Simulation summary

The reaction [C2H3O2]* + Ru(dmbd)(CO)3 → [C2H3O2]Ru(dmbd)(CO)2* + CO (Ru(dmbd)(CO)3 = tricarbonyl(2,3-dimethylbutadiene)ruthenium) at a full inhibitor layer of acetic acid (bound by AcOH → C2H3O2* + ½ H2; 7.6 per nm²) on bare Ru(0001) (1.57 nm² cell, gas at 10 Pa) was studied in transition-state theory on optB88-vdW//r2SCAN+rVV10 (remark: not checked against measurements; an unconfirmed saddle; with estimated vibrations), where its Arrhenius activation energy at 250 °C, relative to the adsorbed state equals 2.27 eV, its log10(k/s⁻¹) from the adsorbed state at 250 °C equals -10.1, its log k_b (base 10, backward reaction, s⁻¹) at 250 °C equals 11.1 and its decadic logarithm of the reaction probability per incident molecule at 250 °C equals -24.2.

Within r2SCAN-D4//ωB97X-D3(BJ), gaseous InH2Cl (name: chlorodihydridoindium) (remark: not checked against measurements) is found to have an ionisation energy (vertical) of 10.31 eV, an AIE of 10.04 eV, a vertical electron affinity of 0.57 eV, an EA_adiab of 1.16 eV and a negative-ion vertical detachment energy of 2.02 eV.

a van der Waals stack of two identically oriented BN monolayers in the Ab Bc arrangement (2 GPa out-of-plane compression, bottom-to-top site notation, anions capitalized) was studied in HSE06 on r2SCAN+rVV10 geometries (remark: not checked against measurements), where its E_VBM(K) − E_vac (top side) equals -6.482 eV, its layer 1 contribution to the VBM (layers counted from the bottom) equals 100 %, its layer 2 contribution to the VBM (layers counted from the bottom) equals 0.00 %, its conduction band minimum at M relative to the top vacuum level equals -0.718 eV, its fraction of the CBM probability density in layer 1 from the bottom equals 37 % and its fraction of the CBM probability density in layer 2 from the bottom equals 63 %.

Within r2SCAN with HSE06 band edges, a substitutional antimony impurity (SbGe) in diamond-cubic germanium (remark: this method missed its lab check) is found to have a highest stable charge state of 1 e and a lowest charge state that is stable of 0.00 e.

the gas-phase reaction Si(NMe2)3(OH) → Si(NMe2)3 + OH was studied in CCSD(T)//PBE0-D3(BJ) (remark: not checked against measurements), where its bond dissociation enthalpy at 298 K equals 559.7 kJ mol⁻¹.

N-site P at an IDB* on the (10-10) plane in aluminum nitride (AlN) (space group P63mc) (charge state 0) was studied in HSE06 on r2SCAN geometries (remark: not checked against measurements), where its segregation energy at the site closest to the fault plane (negative = bound) equals 0.126 eV and its minimum segregation energy among sites near the fault, negative if attractive equals -0.029 eV.

the reaction CH3N(CH2)NH2* → CH2N(CH2)NH2* + H* on Cu(111) was studied in optB88-vdW//rev-vdW-DF2 (remark: not checked against measurements), where its reaction energy E_rxn, non-interacting separate adsorbates equals 0.51 eV.

diffusion of the Sc self-interstitial along the Σ11 (113)[1-10] symmetric tilt grain boundary in L12 Al3Sc was studied in RPBE (remark: not checked against measurements; the defect's lowest form includes an antisite, and might come apart), where its E_seg relative to the same defect in bulk Al3Sc (negative = bound) equals -1.89 eV.

The 10 O atoms (those within 4 Å of the defect) at an O vacancy holding one H (charge +1; as H on metal; the missing O was bonded to 1 Ga and 2 Zn; nearest metals Ga at 1.8 Å, Zn at 2.0 Å, Zn at 2.5 Å, Zn at 3.5 Å and Zn at 3.7 Å) in amorphous InGaZnO_x (In/Ga/Zn molar ratio 1/1/2) was studied in DFT (r2SCAN) (remark: not checked against measurements; a learned potential made the glass; without the cell's charged background, about 0.2 eV higher per unit of positive charge), where its average initial-state O 1s BE shift vs. the same atoms in the defect-free cell equals 0.19 eV.

COOH on Mo(110) with 10.7 preadsorbed F atoms per nm² (in-plane cell area 1.12 nm²) was studied in rev-vdW-DF2 (remark: the layer rearranges into a higher form than its reference, and a lower one may exist; the layer has a lower arrangement that the search missed), where its nearest surface Mo distance from adsorbate O equals 2.15 angstrom, its nearest surface Mo distance from adsorbate C equals 2.18 angstrom, its maximum O-C bond length within the adsorbate equals 1.38 angstrom and its O–H bond length in the adsorbate equals 0.98 angstrom.

An interstitial iridium atom (Ir_i) in baddeleyite-type hafnium oxide (net magnetization 1 μB (q = 0), 0 μB (q = -1), metastable geometry for q = 0) was studied in DFT (r2SCAN) (remark: one charge is never the lowest (negative U); the carrier changes its orbital on the way; such barriers missed their lab check, and real ones can be far lower), where its classical thermal barrier for electron capture from the 1D configuration-coordinate model, starting charge state 0 equals 0.23 eV and its electron capture barrier from Marcus theory (initial charge state 0) equals 0.24 eV.

Within r2SCAN with HSE06 band edges, arsenic incorporated on the sulfur sublattice (AsS) in zinc-blende ZnS (space group F-43m) (Δμ_i = 0 for all elements, relative to the elemental phases) (remark: not checked against measurements) is found to have a defect formation energy E^f for a mid-gap Fermi level of 2.33 eV and a preferred defect charge q with the electron chemical potential at mid-gap of -1 e.

Within rev-vdW-DF2, the band of the rock of CH3 bonded to Si (mixed with the antisymmetric Si-C stretch of CH3 bonded to Si; motion of the slab's own bonds; the 3rd highest in wavenumber of 3 such; 3 modes per cell) at the reacting site after the step O-H* + SiMe3Cl → O-SiMe3* + HCl on amorphous SiO2 with 4.1 OH/nm² (in-plane cell area of 1.5 nm²) (remark: not checked against measurements; one small patch, and a learned potential made the glass; the product may have lower forms; less sure, as it couples to atoms that were held) is found to have an integrated IR absorption intensity per cell, polarised along the surface normal of 33 km/mol.

a two-atom system of uncharged Ni and Pb in free space (lowest-lying state found, central collision (b = 0), energy in the centre-of-mass frame) was studied in scalar-relativistic r2SCAN (remark: not checked against measurements; lacks spin-orbit coupling, which matters here), where its turning-point distance for a collision energy of 1 eV equals 1.863 angstrom, its turning-point distance for a collision energy of 3 eV equals 1.777 angstrom, its turning-point distance for a collision energy of 10 eV equals 1.613 angstrom, its turning-point distance for a collision energy of 30 eV equals 1.402 angstrom, its turning-point distance for a collision energy of 100 eV equals 1.141 angstrom and its turning-point distance for a collision energy of 300 eV equals 0.903 angstrom.

the gas-phase dissociative electron attachment e⁻ + InMe2I → InMe2⁻ + I was studied in CCSD(T)//ωB97X-D3(BJ) (remark: not checked against measurements), where its reaction threshold energy from thermochemistry at 0 K equals 1.83 eV.

Co_1 on Ir(100) was studied in RPBE (remark: the same calculation in r2SCAN+rVV10 missed its lab check on barriers), where its adatom migration barrier for hopping in the most favorable direction equals 0.839 eV and its E_a (exchange mechanism, adatom with surface atom) equals 1.155 eV.

the gas-phase reaction FeCp2 + NH3 → FeCp(NH2) + CpH was studied in transition-state theory on CCSD(T)//PBE0-D3(BJ) (remark: not checked against measurements; a large T1 diagnostic; the products need a change of spin; the barrier from the reactants' complex may be much higher), where its log10 of the pseudo-first-order rate coefficient (s⁻¹) at 200 °C under 100 Pa of the co-reactant equals -26.8, its log10 of the pseudo-first-order rate coefficient (s⁻¹) at 300 °C under 100 Pa of the co-reactant equals -21.4 and its log10 of the pseudo-first-order rate coefficient (s⁻¹) at 400 °C under 100 Pa of the co-reactant equals -17.6.

Within r2SCAN-D4//PBE0-D3(BJ), the gas-phase reaction Rh(EtCp)(C2H4)2 + NH3 → Rh(NH2)(C2H4)2 + EtCpH (remark: not checked against measurements) is found to have a reaction enthalpy at 298 K of 197.7 kJ mol⁻¹.

Within optB88-vdW//r2SCAN+rVV10, the reaction O-H* + Hf(OiPr)4 → O-Hf(OiPr)3* + iPrOH (Hf(OiPr)4 = tetraisopropoxohafnium) on β-Si3N4(0001) with 6.0 OH and 6.0 NH per nm² (1.50 nm² cell) (remark: r2SCAN+rVV10 missed its lab check on barriers; the slab has a lower form) is found to have a ΔE‡ (from the adsorbed state) of 0.39 eV and a transition-state energy referenced to the reactants at infinite separation of -1.47 eV.

Within r2SCAN-D4//ωB97X-D3(BJ), the Br⁻ + WCl2⁺ ion-pair channel of gas-phase WCl2Br under electron impact (remark: not checked against measurements) is found to have a reaction threshold energy from thermochemistry at 0 K of 8.50 eV.

A substitutional bismuth impurity (BiSi) in diamond cubic silicon (q = +1, n_def = 1 × 10²⁰ cm⁻³, no scattering by free carriers) was studied in HSE06 (partly with r2SCAN force constants) + T-matrix and Boltzmann transport (remark: the same calculation in r2SCAN missed its lab check on dopants that give free carriers; from a small supercell, whose images affect the defect strongly), where its mean phonon scattering rate at 1 THz due solely to defect-induced IFC changes equals 0.0089 ns⁻¹, its mean phonon scattering rate at 1.5 THz due solely to defect-induced IFC changes equals 0.052 ns⁻¹, its mean phonon scattering rate at 2 THz due solely to defect-induced IFC changes equals 0.21 ns⁻¹, its mean phonon scattering rate at 3 THz due solely to defect-induced IFC changes equals 3.2 ns⁻¹, its mean phonon scattering rate at 4 THz due solely to defect-induced IFC changes equals 45 ns⁻¹ and its mean phonon scattering rate at 6 THz due solely to defect-induced IFC changes equals 27 ns⁻¹.

An O atom (bonded to 3 In and 1 Zn; 2.99 Å from the defect) at interstitial H (charge -1; as H on metal; nearest metals Ga at 1.8 Å, In at 2.1 Å, Zn at 2.6 Å, Zn at 2.7 Å and In at 3.0 Å) in amorphous InGaZnO_x (In/Ga/Zn molar ratio 2/1/1) was studied in DFT (r2SCAN) (remark: not checked against measurements; a learned potential made the glass; usually not the lowest form at this charge; without the cell's charged background, about 0.2 eV higher per unit of positive charge; with the core hole its sign may differ), where its O 1s binding energy shift without final-state effects, relative to the O average in the defect-free film equals 0.43 eV and its O 1s BE shift (initial state only, same atom, defective minus pristine) equals -0.08 eV.

Within r2SCAN+rVV10//rev-vdW-DF2, the reaction cyclo[CH(SiCl3)CHCHCHCH]* → (Cp)* + SiCl3* on Ni/Si-terminated NiSi(010) (axes b < a < c) (remark: not checked against measurements) is found to have a reaction energy E_rxn, non-interacting separate adsorbates of -0.54 eV.

diffusion of the Si vacancy along the coincidence interface of Si-terminated CoSi2(111) with Si-terminated 3C-SiC(111) (periodic interface cell with 9:13 surface cells, 13.9° between the lattices, SiC strain 1.5% × 1.5%) was studied in RPBE (remark: the same calculation in r2SCAN missed its lab check; an idealized interface), where its barrier height for diffusive migration along [-101] equals 1.39 eV, its barrier height for diffusive migration along [1-21] equals 1.39 eV, its lowest-direction migration energy relative to bulk equals -0.25 eV and its migration barrier in the easiest direction minus the bulk's, plus the segregation energy equals -0.96 eV.

Tl interstitial in carbon-doped oxide (SiCOH) with CH3:Si = 2:3 (charge state q = 0, lowest-energy site per supercell, averaged over supercells) was studied in PBEsol on r2SCAN geometries (remark: not checked against measurements; the glass is a bond-switching model), where its heat of solution relative to bulk Tl equals 2.12 eV and its solution energy relative to a free Tl atom equals -0.27 eV.

Within RPBE//rev-vdW-DF2, the reaction HiPr-amd* → iPr-amd* + H* on Al-terminated θ-CuAl2(001) (HiPr-amd: N,N'-diisopropylacetamidine, iPr-amd: N,N'-diisopropylacetamidinate) is found to have a forward barrier E_a,fwd, referenced to the adsorbed reactant of 1.23 eV and a TS energy vs. gas-phase reactant of 1.22 eV.

A Zn atom (bonded to 4 O at 1.95 to 2.04 Å) in amorphous InGaZnO4 of low density (4.75 g/cm³) (defect-free, quenched sample 2) was studied in LAK on r2SCAN geometries (remark: such values missed their lab check; a learned potential made the glass), where its ⁶⁷Zn quadrupole coupling constant (C_Q) equals -19.2 MHz.

Within rev-vdW-DF2//r2SCAN+rVV10, the reaction SiH3* → SiH2* + H* (decomposition of an adsorbed fragment; the group's H moves to a surface Si atom that is three or more bonds from its site, and its Si atom bonds to a surface Si atom that is two bonds from its site) at the two atoms of one dimer (Si-SiH3 and Si-H) on otherwise clean Si(001)-2×1 in which one P atom sits in the nearest like top site that has no bond to the site (A = 2.36 nm² per surface cell) (remark: not checked against measurements; a bare dimer is flat rather than buckled in some state) is found to have a reaction energy ΔE of -0.34 eV and a ΔE to the best-site product found of -0.74 eV.

Within HSE06 + one-dimensional multiphonon theory, rhodium incorporated on the aluminum sublattice (RhAl) in alpha-alumina (total spin moment of 0 μB in the 0 charge state and 1 μB in the -1 charge state) (remark: from an extrapolated curve; such values missed their lab check badly, and real capture can be far faster) is found to have a direct multiphonon-emission cross section for conduction-band electron capture at 300 K, q = 0 of 8.6e-17 cm², a direct multiphonon-emission cross section for conduction-band electron capture at 150 K, q = 0 of 9.2e-17 cm², a direct multiphonon-emission cross section for conduction-band electron capture at 450 K, q = 0 of 1.1e-16 cm², a C_n (300 K, direct multiphonon capture, defect charge q = 0 before capture) of 1.6e-09 cm³/s and an E_a of the electron capture cross section around 300 K, defect initially in charge state 0 of 0.01 eV.

Within ωB97X-D3(BJ), gaseous SF3Br (name: bromotrifluorosulfur) is found to have a zero-point energy of 0.265 eV, a lowest normal-mode frequency (harmonic) of 169 cm-1 and a highest vibrational frequency in the harmonic approximation of 859 cm-1.

Within ωB97X-D3(BJ), the TS for gas-phase activation of N2H4 by CuCl via oxidative addition to form Cu(NH2)2Cl (on the singlet potential energy surface) (remark: spin-contaminated) is found to have a magnitude of ν_imag of 489 cm-1, a q_Hirshfeld (first reactant fragment) of -0.01 e and a magnitude of the net spin population on the first reactant's atoms of 0.35.

Within hybrid DFT (HSE06), a threefold-coordinated Ge with two Si and one Ge neighbours and an unpaired dangling bond, near SiO2 on relaxed Si0.5Ge0.5(001) (0.5 Å into the Si0.5Ge0.5 from interface 2, total charge 0, reaction: Ge• + H2 → Ge-H + H) (remark: one path at one site in one model; the released atom ends up bonded, not free; this method missed its lab check) is found to have a ΔE_IS vs. DB⁰ + H2(g) of 0.01 eV, a relative energy of the transition state (zero: separated neutral dangling bond and H2 gas molecule) of 1.49 eV and an energy of the separated products relative to the separated reactants of 1.36 eV.